With hybrid DFT (HSE06), we obtain for a F-on-As substitution in ordered In0.25Al0.75As [No. 215] (atomically ordered alloy) a nearest-neighbour F–Al distance, charge state +2 of 1.90 Å, an off-center displacement of F (charge state +2) of 0.95 Å, a nearest-neighbour F–Al distance, charge state 0 of 1.89 Å, an off-center displacement of F (charge state 0) of 1.30 Å, a nearest-neighbour F–Al distance, charge state -2 of 1.70 Å and an off-center displacement of F (charge state -2) of 1.23 Å.
With DD-RSH-CAM, we obtain for a F-on-As substitution in ordered Ga0.875Al0.125As [No. 216] (ordered alloy, 16e, local environment 1Al+3Ga, average bond 2.45 Å) a nearest-neighbour F–Al distance, charge state +2 of 1.72 Å, an off-center displacement of F (charge state +2) of 0.63 Å, a nearest-neighbour F–Al distance, charge state 0 of 1.76 Å and an off-center displacement of F (charge state 0) of 1.21 Å.